Simulation summary

bare Rh(111), band of the bend of CH bonded to two C and Co (the 2nd highest in wavenumber of 6 such; one mode per cell) at the reacting site after the step CoCp(CO)2 → Co(C5H5)(CO)* + CO*, 1.0 nm² cell / r²SCAN+rVV10 (remark: not checked against measurements; the product may have lower forms) / infrared intensity (per cell, field normal to the surface) 0.0 km/mol
a-In–Ga–Zn–O with cation ratio In:Ga:Zn = 4:2:3, Zn atom (bonded to 3 O; to 4 O without the defect; 1.73 Å from the defect) at an O vacancy with one H 2.2 Å away (charge -1; as H on metal; the missing O was bonded to 2 In and 2 Ga; the metals nearest to the vacant site are In at 1.5 Å, Zn at 1.7 Å, In at 2.3 Å, Ga at 2.8 Å and Ga at 3.7 Å) / r2SCAN meta-GGA (remark: such values missed their lab check; a learned potential made the glass; metals trap two of the electrons, and in HSE06 such forms are almost never as stable as charge +1; the sign means little, as η is near 1) / quadrupole coupling C_Q of ⁶⁷Zn 20.0 MHz / field-gradient asymmetry η 0.97